{"formula": "lanthanum yttrium aluminum oxide (LaYAl2O6)", "sg": "R32", "case": "+2.4% [11-20] uniaxial strain", "xc": "r2SCAN+D3(BJ)", "mean long-wavelength refractive index": 2.038}